Computed values

Zn2Al2S5 (space group P21) (at 600 K) was studied in DFT-r2SCAN, where its intragrain lattice thermal conductivity along a for a grain size of 100 nm equals 2.0 W/(m K), its lattice thermal conductivity along the b axis within a single 100 nm grain equals 2.6 W/(m K) and its κ_L along c in a single 100 nm grain equals 1.9 W/(m K).
Ba1 S2 (space group C2/c, #15) was studied in r²SCAN+rVV10, where its phonon cutoff frequency equals 476 cm-1, its mean vibrational frequency equals 167 cm-1, its T_D derived from the average phonon frequency equals 320 K, its largest frequency gap in the phonon band structure equals 248 cm-1, its phonon zero-point energy E_ZP equals 31.1 meV/atom and its constant-volume specific heat (Cv, 298 K) equals 0.345 kJ/(kg K).
P-type conduction in As1 In3 Se3 (space group Cm, #8) was studied in r²SCAN with spin–orbit coupling (remark: The undoped crystal's own electrons and holes change the coefficient by 10 μV/K or more up to 10¹⁸ per cm³ at 600 K and up to 10¹⁹ at 900 K, and the second set's often at heavier doping and lower temperature too. Those values, of which some even have their sign reversed, hang on the gap, and on giving electrons and holes the same relaxation time. r2SCAN usually makes a gap too narrow. HSE06 gives these bands a gap of 0.91 eV), where its maximum PF/τ at room temperature equals 14 ×10¹⁰ W/(m K² s), its maximum PF/τ at 600 K equals 22 ×10¹⁰ W/(m K² s) and its maximum PF/τ at 900 K equals 26 ×10¹⁰ W/(m K² s).
Within DFT-r2SCAN, Cd2 O1 Te1 (space group I-42d, #122) (at 300 kelvin) is found to have a cubic anharmonic force as a percentage of the harmonic force at classical thermal displacements of 26, a 4ph percentage of the scattering rate of heat-carrying modes of 17 and a percentage of κ_lat carried by phonon coherences of 4.
LaYS3 (space group Pnma) (at 300 K) was studied in DFT-r2SCAN, where its median v_g of heat-carrying phonons along the direction of lowest κ equals 2.1 km/s and its median relaxation time of heat-carrying phonons along the lowest-κ direction equals 9.7 ps.
Sr1 Te2 (space group I4/mcm, #140) (at 300 kelvin) was studied in r²SCAN+rVV10, where its median phonon MFP for thermal transport equals 14 nm, its median phonon group velocity (heat-carrying modes) equals 1.7 km/s and its median relaxation time of heat-carrying phonons equals 8.5 ps.
Within r²SCAN with spin–orbit coupling, electrons in the conduction band of As1 O1 Y1 Zn1 (space group P4/nmm, #129) is found to have a thermoelectric power at room temperature and a carrier density of 1e+18 cm⁻³ of -609 μV/K, a thermoelectric power at room temperature and a carrier density of 1e+19 cm⁻³ of -412 μV/K, a thermoelectric power at room temperature and a carrier density of 1e+20 cm⁻³ of -225 μV/K and a thermoelectric power at room temperature and a carrier density of 1e+21 cm⁻³ of -82 μV/K.
Within r²SCAN with spin–orbit coupling, p-type conduction in B1 Ca1 Ga1 O4 (space group Ccc2, #37) (remark: The holes are so heavy that they may hop rather than move in bands, which the calculation assumes) is found to have a maximum PF/τ at room temperature of 7.9 ×10¹⁰ W/(m K² s), a maximum PF/τ at 600 K of 11 ×10¹⁰ W/(m K² s) and a maximum PF/τ at 900 K of 11 ×10¹⁰ W/(m K² s).
Within r²SCAN+rVV10 and r²SCAN, Ag1 Ga1 In4 Se8 (space group P-42m, #111) is found to have a strongest infrared line wavenumber of 219 cm-1, an intensity of the strongest infrared line of 705 km/mol, a total IR intensity of 2345 km/mol and a highest polar LO phonon frequency of 254 cm-1.
Cs2 P3 (space group Fmmm, #69) was studied in HSE06 with spin–orbit coupling, where its intrinsic a-axis conductivity per unit relaxation time (σ_a/τ) at T = 900 K equals 0.00081 ×10¹⁸ per Ω m s, its undoped electrical conductivity over relaxation time along the b axis at 900 K equals 0.0016 ×10¹⁸ per Ω m s and its intrinsic c-axis conductivity per unit relaxation time (σ_c/τ) at T = 900 K equals 0.0016 ×10¹⁸ per Ω m s.
Within r²SCAN+U, Al1 O4 V1 Zn1 (space group Imma, #74) (remark: without LO-TO splitting) is found to have a maximum zone-center phonon frequency (no LO-TO splitting) of 712 cm-1.
Al1 O4 V1 (space group Cmcm, #63) was studied in DFT-r2SCAN (remark: without LO-TO splitting), where its maximum zone-center phonon frequency (no LO-TO splitting) equals 989 cm-1.
Within r²SCAN+rVV10, BaSr2CaTe4 (space group P2/m) (at 600 K) is found to have a κ_L along a of 2.1 W/(m K), a lattice contribution to the b-axis thermal conductivity of 2.3 W/(m K) and a c-axis lattice thermal conductivity of 2.2 W/(m K).
Co1 O8 Sr4 Ta1 (space group Cmmm, #65) (at 600 kelvin) was studied in r²SCAN+U, where its lattice contribution to the thermal conductivity equals 3.3 W/(m K), its lattice contribution to thermal conductivity in the isotopically pure limit equals 3.3 W/(m K), its phonon thermal conductivity for a grain size of 100 nm equals 2.7 W/(m K), its lattice thermal diffusivity α_L equals 1.1 mm²/s, its C_V per unit volume equals 2.90 MJ/(m³ K) and its mode-heat-capacity-weighted average anharmonic linewidth as a percentage of frequency equals 4.2.
S1 Zr3 (space group Cmcm, #63) was studied in DFT-r2SCAN, where its Drude plasma frequency equals 2.6 eV, its rms Fermi velocity equals 0.32 ×10⁶ m/s, its N(E_F) for both spins equals 0.49 per eV per atom, its EPC constant λ equals 0.41, its transport e-ph coupling strength (λ_tr) equals 0.41 and its phonon energy at which the cumulative transport electron-phonon coupling reaches half its total equals 18 meV.
spinel MgAl2S4 (at 600 kelvin) was studied in DFT-r2SCAN, where its phonon frequency below which 50% of the heat is carried for a grain size of 100 nm equals 91 cm-1 and its phonon frequency below which 90% of the heat is carried for a grain size of 100 nm equals 262 cm-1.
Within r²SCAN and HSE06, Al1 O6 Ru1 Sr2 (space group Fm-3m, #225) is found to have a strongest infrared line wavenumber of 331 cm-1, an intensity of the strongest infrared line of 7016 km/mol, a total IR intensity of 12595 km/mol and a highest polar LO phonon frequency of 788 cm-1.
Ag2 Se1 Te3 Y2 (space group Cm, #8) was studied in r²SCAN and r²SCAN+rVV10, where its static k value equals 17.7.
zinc blende ZnPo was studied in HSE06 with spin–orbit coupling, where its intrinsic carrier density at room temperature equals 6.8e+17 per cm³, its intrinsic carrier density at 600 K equals 2.4e+18 per cm³ and its intrinsic carrier density at 900 K equals 5.2e+18 per cm³.
Within r²SCAN with spin–orbit coupling, As1 Pt5 Tl1 (space group P4/mmm, #123) (remark: The undoped crystal's own electrons and holes change the coefficient by 10 μV/K or more up to 10²⁰ per cm³ at 300 K, up to 10²¹ at 600 K and up to 10²¹ at 900 K, and the second set's often at heavier doping and lower temperature too. Those values, of which some even have their sign reversed, hang on the overlap, and on giving electrons and holes the same relaxation time. r2SCAN can close a real gap. HSE06 gives these bands no gap) is found to have an intrinsic carrier density at room temperature of 1.2e+21 per cm³, an intrinsic carrier density at 600 K of 1.3e+21 per cm³ and an intrinsic carrier density at 900 K of 1.4e+21 per cm³.
Ag2 S3 Se1 Sn1 Sr1 (space group P1, #1) was studied in r²SCAN and r²SCAN+rVV10 (remark: signs depend on the cell's orientation), where its electro-optic tensor element r21 equals -1.39 pm/V, its electro-optic tensor element r31 equals -1.23 pm/V, its electro-optic tensor element r13 equals 0.51 pm/V, its electro-optic tensor element r42 equals -0.51 pm/V, its electro-optic tensor element r41 equals 0.34 pm/V and its electro-optic tensor element r23 equals -0.20 pm/V.
Within r²SCAN+U, As2 Ni3 O8 (space group P-1, #2) is found to have a Ni RMS displacement per axis at 0 K of 0.042 Å, an As RMS displacement per axis at 0 K of 0.034 Å and an O RMS displacement per axis at 0 K of 0.055 Å.
Within r²SCAN+rVV10, As2 Cs2 Ga2 O1 (space group C2/m, #12) (at 300 kelvin) is found to have a cubic anharmonic force as a percentage of the harmonic force at classical thermal displacements of 22, a 4ph percentage of the scattering rate of heat-carrying modes of 11 and a percentage of κ_lat carried by phonon coherences of 4.
Within DFT-r2SCAN, Hf1 La1 O6 Sb1 (space group P312, #149) (at 600 kelvin) is found to have a 50% thermal conductivity accumulation frequency of 58 cm-1 and a 90% thermal conductivity accumulation frequency of 184 cm-1.
Within DFT-HSE06, the O 1s core level of CaV2O5 (space group Pmmn) is found to have a core-level-to-VBM binding energy difference of 528.19 eV.
Within DFT-r2SCAN, As1 Cd1 Ga1 S1 (space group R3m, #160) is found to have a Cd RMS displacement per axis at 298 K of 0.122 Å, a Ga RMS displacement per axis at 298 K of 0.098 Å, an As RMS displacement per axis at 298 K of 0.093 Å and a S RMS displacement per axis at 298 K of 0.105 Å.
Within DFT-r2SCAN, K1 O2 Pr1 (space group R-3m, #166) (at 300 kelvin) is found to have a median phonon MFP for thermal transport of 20 nm, a median phonon group velocity (heat-carrying modes) of 3.0 km/s and a median relaxation time of heat-carrying phonons of 6.4 ps.
Within r²SCAN with spin–orbit coupling, Ag2 Bi1 Sc1 Se4 (space group P2/m, #10) (remark: The undoped crystal's own electrons and holes change the coefficient by 10 μV/K or more up to 10¹⁸ per cm³ at 600 K and up to 10¹⁹ at 900 K, and the second set's often at heavier doping and lower temperature too. Those values hang on the gap, and on giving electrons and holes the same relaxation time. r2SCAN usually makes a gap too narrow. HSE06 gives these bands a gap of 0.70 eV) is found to have an intrinsic Seebeck coefficient along the least conductive principal axis at room temperature of -303 μV/K, an intrinsic Seebeck coefficient along the least conductive principal axis at 600 K of -158 μV/K and an intrinsic Seebeck coefficient along the least conductive principal axis at 900 K of -40 μV/K.
Within DFT-r2SCAN, O1 Zn1 (space group F-43m, #216) is found to have a pressure coefficient dω/dp of the highest optical phonon of 5.3 cm-1/GPa, a mode Grüneisen parameter γ(ω_max) of 2.04, a lowest Grüneisen parameter among modes from 50 cm-1 upward of 2.04 and a K of 150 GPa. As measured, O1 Zn1 (wurtzite, P63mc) has a bulk modulus of 142.4 GPa.
Within DFT-r2SCAN, B4 Ir3 Sc1 (space group P6_3/m, #176) is found to have a Sc RMS displacement per axis at 298 K of 0.060 Å, an Ir RMS displacement per axis at 298 K of 0.052 Å and a B RMS displacement per axis at 298 K of 0.073 Å.
Cs2 Hg1 O2 (space group I4/mmm, #139) was studied in r²SCAN+rVV10, where its constant-volume specific heat (Cv, 298 K) equals 0.228 kJ/(kg K).
B2 Rh3 Y1 (space group P6/mmm, #191) was studied in DFT-r2SCAN, where its Y RMS displacement per axis at 0 K equals 0.041 Å, its Rh RMS displacement per axis at 0 K equals 0.036 Å and its B RMS displacement per axis at 0 K equals 0.064 Å.